optPBE-vdW run on In6S3Se2Te (space group No. 156), -2% [11-20] uniaxial strain finished: mean atomic volume = 30.4 Å³/atom
PBEsol run on FeCr2SnO6 (iron chromium tin oxide) (space group No. 146) finished: magnetization M = 0.20 Bohr magnetons per atom
HSE06 run on intermetallic YPdAu4 (space group No. 63) finished: heat of formation = -0.57 eV/atom
PBEsol+SOC run on thallium astatide (space group No. 225) finished: elastic constant C44 = 2.33 GPa, polycrystalline Poisson's ratio ν (Hill average) = 0.334, polycrystalline longitudinal sound velocity = 1.816 km/s, aggregate shear-wave velocity VS = 0.906 km/s, Debye characteristic temperature from elastic data = 87.03 K